Calculated properties

Calculations on Hg substituting for In in InAlBAs3 in #156 (substitution level 1/4) with DFT (PBE) yield a lattice constant a of 3.888 Å, a lattice constant c of 10.04 Å, a mean distance from the doped site to its 4 nearest neighbours of 2.607 Å and a change in volume per atom of -1.088 %.